0.25 ML O(fcc)/Ir(111)-(2×2), F atom (bonded to Ti, and to Ir of the surface; F-Ti 1.93 Å, F-surface Ir 2.14 Å) of intact adsorbed TiF4, adsorption density 0.98 nm⁻² / PBEsol ΔSCF on r2SCAN+rVV10 geometries (remark: its lab check passed, but had no case like this; partly dissociated, with a bond stretched by over 18%; a bond of the surface opens) / BE(F 1s) relative to the Fermi edge with single-line experimental calibration: 683.69 eV
Si vacancy with added H near the interface of HfO2/SiO2 on Si(001), depth 3.0 Å in the Si, upper (001) face against SiO2, interface 1 / DFT-r2SCAN (remark: one site in one model; one charge is only metastable; the same calculation in HSE06 missed its lab check) / trap energy ET − EV for the -1/-2 transition, referenced to the Si valence band: 0.93 eV
w-aluminium nitride, Re-for-Al substitution (Re_{Al}), charge +2, spin 1, about C3v symmetry, nucleus: Al with 4 N at 1.85 to 1.97 Å, 3.05 Å from the atom with the most spin, mean of 3 alike / r2SCAN on HSE06 geometries (remark: the isotropic part lacks core polarization) / ²⁷Al isotropic hyperfine coupling constant: 16.5 MHz / ²⁷Al anisotropic hyperfine constant b (A∥ = a + 2b): 1.45 MHz
gas-phase oxidative addition Ir(EtCp)(CO) + SiH4 → IrH(EtCp)(SiH3)(CO) / ωB97X-D3(BJ) / distance in the product between the formerly bonded Si and H atoms: 2.49 angstrom / BO_Mayer(Si–H) of the broken bond in the product: 0.09 / length of the newly formed Ir–Si bond in the product: 2.34 angstrom / Mayer bond order (MBO) of the newly formed Ir–Si bond in the product: 0.94 / length of the newly formed Ir–H bond in the product: 1.59 angstrom / Mayer bond order (MBO) of the newly formed Ir–H bond in the product: 0.83
Zr2Al2O7 (amorphous), one triplet O2 molecule, lowest-energy interstitial site of one cell, centre 2.56 Å from the nearest pristine host atom, shortest contact with the host O···Al 2.24 Å / r2SCAN on r2SCAN+rVV10 geometries (remark: not checked against measurements; a learned potential made the glass; the search can miss sites where the gas takes an electron or reacts) / incorporation energy E_inc (free-gas reference, negative means bound): 1.09 eV
the reaction Si2H6* → SiH3SiH2* + H* on Si-terminated tetragonal WSi2(112) precovered with 8.0 Cl per nm², 1.24 nm² cell / r2SCAN+rVV10//rev-vdW-DF2 (remark: the same calculation in rev-vdW-DF2 missed its lab check on clean surfaces' barriers; the surface itself rearranges; the layer has a lower arrangement that the search missed; the saddle has no imaginary mode on a rigid slab; may include a further rebuilding of the surface) / forward barrier Ea,fwd, referenced to the adsorbed reactant: 0.49 eV
monoclinic hafnium dioxide (P21/c, no. 14), W–Si complex (W_{Hf}–Si_{Hf}), net spin moment: 0 μB for charge +2, 1 μB for charge +1 / DFT-r2SCAN (remark: this method missed its lab check) / transition level ε(+2/+1) measured from the VBM: 2.56 eV / transition level ε(+2/+1) measured down from the CBM: 2.02 eV
Pca2₁ HfO2 with 6.25% Gd on cation sites, compensated by vacancies on 1.56% of O sites, (111)-oriented film at +1% biaxial strain, single Hf30Gd2O63 special quasirandom structure / r2SCAN+rVV10 / average bond length of Gd: 2.299 angstrom
cubic ordered In0.25Al0.75P (P-43m, no. 215), O-for-P substitution (O_{P}), ordered alloy / r2SCAN with HSE06 band edges (remark: this method missed its lab check on levels) / ZPL for capture of a valence-band hole (initial charge state -1): 1.39 eV / Franck-Condon shift dFC for capture of a hole by a center of charge -1: 0.59 eV / ⟨ħω⟩ (h⁺ capture, initial q = -1): 28 meV / Huang–Rhys factor S (lower bound, hole capture, q = -1): 20.7 / classical NMP hole-capture barrier (initial charge state -1): 0.27 eV / FWHM at room temperature of the luminescence from hole capture by a centre of charge -1: 0.43 eV
trigonal Ta2C (ditantalum carbide) (P-3m1, no. 164), Ge-for-C substitution (Ge_{C}) / DFT-r2SCAN / Bader charge on Ge: -1.23 e / Ge site moment, m(Ge): 0 μB / trace of the relaxation volume tensor: 13.5 Å³ / closest Ge-Ta contact: 2.38 angstrom
neutral complex [Sr(C4H4O6)(H2O)6] in water, dodecahedral, singlet, ligand bound by 2 carboxyl O, protonated at alcohol O ×2; ligand, in any protonation state: L-tartrate / ωB97M-V/SMD//B3LYP-D4 with 12 explicit outer waters / total IAO charge on the outer water molecules: 0.12 e
the reaction CH3C(O)CHC(CH2)O* → CH2C(O)CHC(CH2)O* + H* on Sc/Si-terminated ScSi(010) (axes c < a < b) / harmonic transition-state theory on RPBE//rev-vdW-DF2 / lg(k_fwd/s⁻¹) at 200 °C: 3.2 / lg(k_fwd/s⁻¹) at 300 °C: 4.8 / lg(k_fwd/s⁻¹) at 400 °C: 5.9 / log10 of the reverse rate coefficient in s⁻¹ per surface site at 300 °C, for unit coverages of the reacting species: 4.9
rutile TiO2 (P42/mnm), Mo on Ti's site, charge 0, spin 1, about C2h symmetry, nucleus: Ti with 6 O at 1.93 to 2.00 Å, 3.59 Å from the atom with the most spin, mean of 2 alike / DFT-HSE06 (remark: not checked against measurements) / CQ(⁴⁷Ti): -17.9 MHz / quadrupolar asymmetry parameter ηQ: 0.27
(101) surface of α-cristobalite SiO2 with 4.9 Q³ silanols/nm², band of the Si-O stretch of OH bonded to Si and Sn (one mode per cell) at the reacting site before the step Sn-O-H* + HfCl4 → Sn-O-HfCl3* + HCl (earlier: SnCl4 binds at O-H and loses Cl as HCl, then H2O replaces the grafted group's Cl with OH, releasing HCl (three times)), computational cell 1.6 nm² in area / rev-vdW-DF2 (remark: such values missed their lab check in r2SCAN+rVV10) / vibrational frequency in the harmonic approximation: 798 cm^-1
δ-Ni2Si(100), Ni termination, with F in a subsurface interstitial site, b < a < c setting, F coverage 1.9 nm⁻², lowest-energy site 2.15–4.3 Å deep / r2SCAN+rVV10 on rescaled rev-vdW-DF2 geometries (remark: the same calculation in rev-vdW-DF2 missed its lab check on pure metals; the clean slab may be magnetic; metastable, as a structure with a displaced host atom lies lower) / solution energy E_sol of F relative to HF(g) − ½ H2(g) (E_sol < 0 exothermic): 3.54 eV
reaction Ru(CH2CHCHCH2)(PhEt)* → Ru(PhEt)* + CH2CHCHCH2* on Ru(0001) precovered with 7.5 O per nm², 1.59 nm² cell, PhEt: ethylbenzene / harmonic transition-state theory on optB88-vdW//rev-vdW-DF2 (remark: the same calculation in rev-vdW-DF2 missed its lab check on clean surfaces' barriers; an adsorbate's ring lies on the surface, and has nearly left its metal; an adsorbed state may be short-lived; the barrier may be far too high, as the path may not begin at the reactant's lowest pose; DFT didn't follow the whole path; the saddle is mainly another motion than the bond's breaking; may be too fast, as any rise to the separated fragments isn't counted) / lg(k_fwd/s⁻¹) at 200 °C: -6.8 / lg(k_fwd/s⁻¹) at 300 °C: -2.9 / lg(k_fwd/s⁻¹) at 400 °C: -0.2
gaseous BCl2(OH2), name: aquadichloroboron / binary-encounter-Bethe (BEB) theory on Hartree-Fock orbitals with an ωB97M-V threshold (remark: this method missed its lab check) / maximum total EI cross section: 10.6 Å²
rutile SnO2 (P42/mnm), Mg on Sn's site, net spin 3 μB at charge +1 and 2 μB at charge 0 / HISS (remark: the same atoms are lower as another defect; the spin is unsure) / offset ΔQ of the potential energy curve minima for charge states +1 and 0: 2.80 amu^½ Å / largest atomic displacement between the +1 and 0 charge states: 0.20 angstrom
a single Co adatom on Ag(111) under 1.5% of biaxial tension / r2SCAN+rVV10 / nearest-neighbour distance to Ag at the preferred adsorption site: 2.56 angstrom / elevation above the unadsorbed surface's outermost atom at the energetically lowest site: 1.86 angstrom / Bader charge in the most favourable adsorption site: 0.20 e / absolute Hirshfeld spin moment of the adatom at its most stable site: 2.15 μB / energy in the hcp hollow less that in the fcc hollow: 0.003 eV
In-Zn-O in the amorphous phase (In:Zn at. ratio 1:3), O atom (bonded to 2 In and 2 Zn; 2.93 Å from the defect) at an O vacancy holding two H (charge 0; as two H on metals; the missing O was bonded to 1 In and 3 Zn; nearest metals In at 2.0 Å, Zn at 2.1 Å, Zn at 2.1 Å, Zn at 2.3 Å and In at 3.3 Å) / DFT-r2SCAN (remark: such values missed their lab check; a learned potential made the glass) / ¹⁷O C_Q: -2.76 MHz / ηQ: 0.28
In-Ga-O in the amorphous phase (In:Ga at. ratio 3:1), Ga atom (bonded to 5 O; 2.60 Å from the defect) at interstitial H (charge -1; as H on metal; nearest metals In at 1.8 Å, In at 2.3 Å, Ga at 2.4 Å, Ga at 2.6 Å and Ga at 2.9 Å) / DFT-r2SCAN (remark: not checked against measurements; a learned potential made the glass; it may ionize in a larger cell; usually not the lowest form at this charge; without the cell's charged background, about 0.2 eV higher per unit of positive charge; with the core hole its sign may differ) / initial-state gallium 1s core-electron binding energy minus its mean value in the film without defects: -0.36 eV / ΔEB(Ga 1s, initial state) with respect to the same site in the defect-free cell: -0.01 eV
monoclinic Al3YN4 (Cm, no. 8), Au-for-Y substitution (Au_{Y}), ordered alloy, chemical potentials referenced to the elemental phases / rev-vdW-DF2 with HSE06 band edges (remark: not checked against measurements) / formation energy ΔEf with the Fermi level at the center of the bandgap: 5.85 eV / most stable charge state with the Fermi level at midgap: -1 e
hydroxylated (-111) surface of monoclinic ZrO2 with 4.5 bridging OH groups per nm², C atom (bonded to 3 H and C) of intact adsorbed Si(nPr)Cl3, adsorption density 0.75 nm⁻² / r2SCAN+rVV10 (remark: partly dissociated, with a bond stretched by over 18%; at best metastable, as a reacted form is lower; a bond of the surface opens) / internuclear distance of the carbon-hydrogen bond: 1.09 angstrom / interatomic distance between bonded C atoms: 1.52 angstrom / height above the topmost non-hydrogen atom of the adsorbate-free surface: 5.2 angstrom
freestanding ZrO2 membrane with (001) faces and 6 cation layers, derived from the polar oIII polymorph (Pca2_1), c as the polar axis, 1×2 supercell of area 53 Å², positive and negative faces capped with 2 OH⁻ and 2 H⁺ respectively, 1 Zr replaced by Sn in the cation layer nearest the positive face / one-shot HSE06 on r2SCAN+rVV10 orbitals and geometries (remark: the same calculation in r2SCAN+rVV10 missed its lab check) / segregation energy from the film's middle (negative if favorable): -0.487 eV per Sn
amorphous In-Zn oxide (In:Zn = 1:2), O atom (bonded to 2 In and 2 Zn at 1.98 to 2.22 Å) (the lower in coupling of 2 such), defect-free, quenched sample 7 / r2SCAN with semicore states (remark: such values missed their lab check; a learned potential made the glass) / ¹⁷O C_Q: 2.02 MHz
SiGe (F-43m) with Mg on 1.56% of the Si sites (3.7×10²⁰ cm⁻³), ordered alloy, periodic array of neutral dopants, at the undoped r2SCAN lattice, no spin-orbit coupling / DFT-r2SCAN (remark: not checked against measurements; its carriers are neither clearly free nor bound; the valence band edge is ill-defined) / doping-induced shift of the lowest level of the split valence band edge (minority spin): -0.290 eV / host VBM character of the lowest VBM-derived minority-spin level: 33 % / ΔE_VBM (doped − undoped, 2nd-lowest sublevel, minority spin): 0.217 eV / minority-spin spectral weight carried by the second-lowest level arising from the splitting of the valence band maximum (VBM): 66 %
freestanding Hf0.5Zr0.5O2 membrane with (001) faces and 6 cation layers, derived from the monoclinic P21/c polymorph, 2×1 cell with Hf and Zr in alternating planes, unpassivated surfaces, 2 Ga replacing Hf and 1 O vacancy per 53-Å² cell, dopants in the outer cation layer at the side with the lower vacuum level before doping / r2SCAN on r2SCAN+rVV10 geometries (remark: the same calculation in r2SCAN+rVV10 missed its lab check; the doped film is only metastable with the dopants in the middle) / E_seg of Ga from mid-film, negative = favorable: -0.980 eV per Ga
amorphous In-Ga-Zn-O (In:Ga:Zn = 2:1:1), Ga atom (bonded to 5 O; 2.70 Å from the defect) at interstitial H (charge -1; as H on metal; nearest metals In at 1.8 Å, Ga at 1.9 Å, Ga at 2.7 Å, Ga at 3.2 Å and In at 3.2 Å) / LAK on r2SCAN geometries (remark: such values missed their lab check; a learned potential made the glass; the structure isn't a minimum in HSE06; usually not the lowest form at this charge; includes a lasting rearrangement of the glass) / ⁷¹Ga C_Q: 20.7 MHz
interstitial oxygen close to the interface between SiO2 and GaN(1-100), 0.5 Å into the amorphous SiO2 from interface 1, bonded to 2 Si at charge 0, bonded to 2 Si at charge -2, Fermi level at the VBM of GaN, against O2 molecules / HISS (remark: one site in one model; the defect moves or rebonds away from this site; not checked against measurements) / E_form(q = 0): -1.71 eV / E_form(q = -1): 2.10 eV
tetragonal MoSi2 (moly disilicide) (I4/mmm, no. 139), vacancy-mediated Nb diffusion, Mo-site substitutional–vacancy pair, vacancy also on the Mo site / optB86b-vdW on r2SCAN geometries (remark: not checked against measurements; may not be converged with the cell's size; a structure wasn't relaxed in its final electronic state) / vacancy–solute binding energy, positive for attraction: 0.03 eV
reaction AlH3(N(CH3)3)* → AlH3* + N(CH3)3* on Al/Rh-terminated RhAl(110) precovered with 15.8 Rh per nm², slab area 1.01 × 10⁻¹⁴ cm² per cell / optB88-vdW//rev-vdW-DF2 (remark: the same calculation in rev-vdW-DF2 missed its lab check on clean surfaces' barriers; an adsorbed state may be short-lived; it may split as it lands; only an estimate, as no saddle converged) / forward barrier Ea,fwd, referenced to the adsorbed reactant: 1.75 eV
amorphous In-Ga-Zn-O (In:Ga:Zn = 3:1:1), O atom (bonded to 2 In and 1 Ga; 2.86 Å from the defect) at interstitial H (charge -1; as a hydroxyl; nearest metals In at 2.4 Å, In at 2.7 Å, In at 2.7 Å, In at 3.0 Å and Ga at 3.2 Å) / HSE06 on r2SCAN geometries (remark: such values missed their lab check; a learned potential made the glass; the structure isn't a minimum in HSE06; it may ionize in a larger cell; metals trap two of the electrons, and in HSE06 such forms are almost never as stable as charge +1; the sign means little, as η is near 1) / ¹⁷O C_Q: -4.67 MHz